Computed values

r²SCAN with semicore states gives an O atom (bonded to 1 In and 2 Ga at 1.85 to 2.10 Å) (the lower in coupling of 2 such) in a-InGaO (In:Ga = 1:2) (defect-free, quenched sample 8) (remark: such values missed their lab check; a learned potential made the glass) a ¹⁷O quadrupole coupling C_Q (eQV_zz/h) of 4.53 MHz.

HSE06 on r²SCAN geometries gives an O atom (bonded to 3 Ga; 3.20 Å from the defect) at an O vacancy (charge 0; the missing O was bonded to 3 Ga; nearest metals Ga at 1.4 Å, Ga at 1.7 Å, Ga at 2.3 Å, Ga at 3.0 Å and Ga at 3.6 Å) in amorphous Ga2O3 (remark: such values missed their lab check; a learned potential made the glass) a ¹⁷O quadrupole coupling C_Q (eQV_zz/h) of 5.23 MHz.

HSE06 on r²SCAN geometries predicts that an O atom (neighbours In at 2.10 Å (which has 3 O), In at 2.10 Å (5 O), In at 2.24 Å (6 O); 2.3 Å from the defect) at an O vacancy (charge 0; the missing O was bonded to 4 In; nearest metals In at 1.4 Å, In at 2.0 Å, In at 2.4 Å, In at 2.8 Å and Zn at 3.7 Å) in a-InZnO (In:Zn = 2:1) (remark: such values missed their lab check; a learned potential made the glass) has a ¹⁷O quadrupole coupling C_Q (eQV_zz/h) of 5.56 MHz and a ηQ of 0.35.

LAK on r²SCAN geometries predicts that an O atom (bonded to 2 Ga and 1 Zn at 1.85 to 2.02 Å) in a-GaZnO (Ga:Zn = 1:2) (defect-free, quenched sample 5) (remark: such values missed their lab check; a learned potential made the glass) has a ¹⁷O quadrupole coupling C_Q (eQV_zz/h) of -3.84 MHz.

r²SCAN with semicore states gives an O atom (bonded to 1 In and 2 Ga at 1.80 to 2.23 Å) in a-InGaO (In:Ga = 1:5) (defect-free, quenched sample 4) (remark: such values missed their lab check; a learned potential made the glass) a ¹⁷O quadrupole coupling C_Q (eQV_zz/h) of 5.09 MHz.

LAK on r²SCAN geometries predicts that an O atom (bonded to 1 In and 2 Ga; 2.87 Å from the defect) at an O vacancy holding one H (charge -1; as H on metal; the missing O was bonded to 1 Ga and 3 Zn; nearest metals Ga at 1.8 Å, Zn at 1.9 Å, Zn at 2.5 Å, Zn at 2.9 Å and Zn at 3.3 Å) in amorphous In-Ga-Zn oxide (In:Ga:Zn = 2:1:3) (remark: such values missed their lab check; a learned potential made the glass; it may ionize in a larger cell; metals trap two of the electrons, and in HSE06 such forms are almost never as stable as charge +1) has a ¹⁷O quadrupole coupling C_Q (eQV_zz/h) of 4.08 MHz.

LAK on r²SCAN geometries predicts that an O atom (bonded to 4 In; 3.37 Å from the defect) (the higher in coupling of 2 such) at an O vacancy (charge +2; the missing O was bonded to 2 In and 1 Zn; nearest metals In at 2.4 Å, Zn at 2.5 Å, In at 2.6 Å, In at 3.3 Å and In at 3.6 Å) in amorphous InGaZnO_x (In/Ga/Zn molar ratio 10/1/1) (remark: such values missed their lab check; a learned potential made the glass; the structure isn't a minimum in HSE06; includes a lasting rearrangement of the glass) has a ¹⁷O quadrupole coupling C_Q (eQV_zz/h) of 1.84 MHz.

DFT-r2SCAN predicts that an O atom (bonded to 3 In and 1 Ga; to 3 In without the defect; 3.54 Å from the defect) at interstitial H (charge -1; as H on metal; nearest metals In at 1.8 Å, In at 3.1 Å, In at 3.4 Å, In at 3.5 Å and In at 3.5 Å) in amorphous InGaZnO_x (In/Ga/Zn molar ratio 4/1/1) (remark: such values missed their lab check; a learned potential made the glass; usually not the lowest form at this charge) has a ¹⁷O quadrupole coupling C_Q (eQV_zz/h) of 2.68 MHz and a ηQ of 0.58.

DFT-r2SCAN gives an O atom (bonded to 1 In, 1 Ga and 2 Zn; 3.09 Å from the defect) at an O vacancy holding one H (charge +1; as H on metal; the missing O was bonded to 2 In and 2 Zn; nearest metals Zn at 1.7 Å, In at 2.2 Å, In at 2.5 Å, Zn at 2.7 Å and Ga at 3.2 Å) in amorphous In-Ga-Zn oxide (In:Ga:Zn = 1:1:2) (remark: such values missed their lab check; a learned potential made the glass) a ¹⁷O quadrupole coupling C_Q (eQV_zz/h) of -2.23 MHz and a ηQ of 0.47.

LAK on r²SCAN geometries predicts that an O atom (bonded to 1 Ga and 3 Zn at 1.84 to 2.11 Å) in a-GaZnO (Ga:Zn = 1:5) (defect-free, quenched sample 3) (remark: such values missed their lab check; a learned potential made the glass) has a ¹⁷O quadrupole coupling C_Q (eQV_zz/h) of 2.17 MHz.

DFT-r2SCAN predicts that an O atom (bonded to 1 Ga and 2 Zn; 2.97 Å from the defect) at an O vacancy holding one H (charge -1; as H on metal; the missing O was bonded to 2 Ga and 1 Zn; nearest metals Ga at 1.4 Å, Ga at 2.0 Å, Zn at 2.0 Å, Ga at 3.3 Å and Ga at 3.5 Å) in amorphous Ga-Zn oxide (Ga:Zn = 1:1) (remark: such values missed their lab check; a learned potential made the glass; metals trap two of the electrons; includes a lasting rearrangement of the glass) has a ¹⁷O quadrupole coupling C_Q (eQV_zz/h) of -3.91 MHz and a ηQ of 0.63.

LAK on r²SCAN geometries gives an O atom (bonded to 2 Ga and 1 Zn; 3.55 Å from the defect) at an O vacancy (charge +2; the missing O was bonded to 2 Ga and 1 Zn; nearest metals Ga at 1.9 Å, Ga at 2.1 Å, Zn at 2.5 Å, Ga at 3.4 Å and Ga at 3.5 Å) in a-GaZnO (Ga:Zn = 2:1) (remark: such values missed their lab check; a learned potential made the glass; the sign means little, as η is near 1) a ¹⁷O quadrupole coupling C_Q (eQV_zz/h) of -3.03 MHz.

DFT-r2SCAN predicts that an O atom (bonded to 1 In and 2 Ga; 3.40 Å from the defect) at interstitial H (charge +1; as a hydroxyl; nearest metals Ga at 2.4 Å, In at 2.8 Å, Ga at 2.8 Å, Ga at 3.0 Å and In at 3.1 Å) in amorphous In-Ga-Zn oxide (In:Ga:Zn = 1:4:1) (remark: such values missed their lab check; a learned potential made the glass) has a ¹⁷O quadrupole coupling C_Q (eQV_zz/h) of 5.32 MHz and a ηQ of 0.06.

HSE06 on r²SCAN geometries gives an O atom (bonded to 2 In and 2 Ga; 2.37 Å from the defect) at an O vacancy with two H 2.2 and 4.7 Å away (charge +2; as one H on metal and a hydroxyl; the missing O was bonded to 2 In, 1 Ga and 1 Zn; the metals nearest to the vacant site are Zn at 2.0 Å, Ga at 2.1 Å, In at 2.5 Å, In at 2.9 Å and Ga at 3.2 Å) in amorphous In-Ga-Zn oxide (In:Ga:Zn = 1:2:1) (remark: such values missed their lab check; a learned potential made the glass) a ¹⁷O quadrupole coupling C_Q (eQV_zz/h) of -3.60 MHz.

LAK on r²SCAN geometries gives an O atom (bonded to 3 Ga; to 4 Ga without the defect; 3.52 Å from the defect) at interstitial H (charge +1; as a hydroxyl; nearest metals Ga at 2.3 Å, Ga at 2.4 Å, Ga at 2.6 Å, Zn at 2.6 Å and Ga at 3.1 Å) in amorphous Ga-Zn oxide (Ga:Zn = 5:1) (remark: such values missed their lab check; a learned potential made the glass; the sign means little, as η is near 1) a ¹⁷O quadrupole coupling C_Q (eQV_zz/h) of 4.14 MHz.

LAK on r²SCAN geometries gives an O atom (bonded to 2 In and 2 Ga at 1.90 to 2.45 Å) in a-InGaO (In:Ga = 2:1) (defect-free, quenched sample 6) (remark: such values missed their lab check; a learned potential made the glass; the sign means little, as η is near 1) a ¹⁷O quadrupole coupling C_Q (eQV_zz/h) of -2.32 MHz.

LAK on r²SCAN geometries gives an O atom (bonded to 1 In and 2 Ga; 3.67 Å from the defect) at interstitial H (charge -1; as a hydroxyl; nearest metals In at 2.6 Å, In at 2.7 Å, Ga at 2.7 Å, In at 2.8 Å and In at 3.0 Å) in amorphous InGaZnO_x (In/Ga/Zn molar ratio 2/1/2) (remark: such values missed their lab check; a learned potential made the glass; it may ionize in a larger cell; metals trap two of the electrons, and in HSE06 such forms are almost never as stable as charge +1; includes a lasting rearrangement of the glass) a ¹⁷O quadrupole coupling C_Q (eQV_zz/h) of 4.91 MHz.

HSE06 on r²SCAN geometries predicts that an O atom (bonded to 3 In; 1.81 Å from the defect) at interstitial H (charge -1; as a hydroxyl; nearest metals In at 2.6 Å, In at 2.7 Å, In at 2.7 Å, In at 2.8 Å and In at 2.9 Å) in amorphous InGaZnO_x (In/Ga/Zn molar ratio 2/3/1) (remark: such values missed their lab check; a learned potential made the glass; it may ionize in a larger cell; metals trap two of the electrons, and in HSE06 such forms are almost never as stable as charge +1; includes a lasting rearrangement of the glass) has a ¹⁷O quadrupole coupling C_Q (eQV_zz/h) of 4.00 MHz.

r²SCAN with semicore states predicts that an O atom (bonded to 1 In, 1 Ga and 1 Zn at 1.88 to 2.10 Å) in amorphous In-Ga-Zn oxide (In:Ga:Zn = 3:1:1) (defect-free, quenched sample 8) (remark: such values missed their lab check; a learned potential made the glass) has a ¹⁷O quadrupole coupling C_Q (eQV_zz/h) of 3.34 MHz.

DFT-r2SCAN predicts that an O atom (bonded to 3 In; 2.85 Å from the defect) at interstitial H (charge -1; as a hydroxyl; nearest metals In at 2.5 Å, In at 2.6 Å, In at 2.8 Å, In at 3.0 Å and In at 3.3 Å) in a-InGaO (In:Ga = 3:1) (remark: such values missed their lab check; a learned potential made the glass; it may ionize in a larger cell; metals trap two of the electrons, and in HSE06 such forms are almost never as stable as charge +1) has a ¹⁷O quadrupole coupling C_Q (eQV_zz/h) of 4.54 MHz and a ηQ of 0.53.

DFT-r2SCAN predicts that an O atom (bonded to 1 In, 1 Ga and 1 Zn; 2.98 Å from the defect) at an O vacancy (charge 0; the missing O was bonded to 2 In and 1 Ga; nearest metals In at 1.4 Å, In at 2.3 Å, Ga at 2.4 Å, In at 3.1 Å and Zn at 3.2 Å) in amorphous InGaZnO4 (cooled at 3 K/ps) (remark: such values missed their lab check; a learned potential made the glass) has a ¹⁷O quadrupole coupling C_Q (eQV_zz/h) of -4.23 MHz and a ηQ of 0.80.

DFT-r2SCAN predicts that an O atom (bonded to 4 In; 2.54 Å from the defect) at an O vacancy (charge 0; the missing O was bonded to 3 In and 1 Ga; nearest metals Ga at 1.6 Å, In at 2.1 Å, In at 2.3 Å, In at 2.6 Å and In at 3.2 Å) in amorphous In-Ga oxide (In:Ga = 1:1) (remark: such values missed their lab check; a learned potential made the glass) has a ¹⁷O quadrupole coupling C_Q (eQV_zz/h) of -1.82 MHz and a ηQ of 0.61.

LAK on r²SCAN geometries predicts that an O atom (neighbours Zn at 1.91 Å (which has 4 O), Zn at 1.93 Å (4 O), In at 2.15 Å (5 O); 3.14 Å from the defect) at an O vacancy (charge +2; the missing O was bonded to 1 In and 3 Zn; nearest metals Zn at 2.5 Å, In at 2.8 Å, Zn at 2.9 Å, Zn at 3.0 Å and Zn at 3.1 Å) in a-InZnO (In:Zn = 1:2) (remark: such values missed their lab check; a learned potential made the glass) has a ¹⁷O quadrupole coupling C_Q (eQV_zz/h) of 4.95 MHz and a ηQ of 0.56.

r²SCAN with semicore states predicts that an O atom (bonded to 3 In at 2.12 to 2.21 Å) in amorphous In2O3 (defect-free, quenched sample 5) (remark: such values missed their lab check; a learned potential made the glass) has a ¹⁷O quadrupole coupling C_Q (eQV_zz/h) of -2.94 MHz.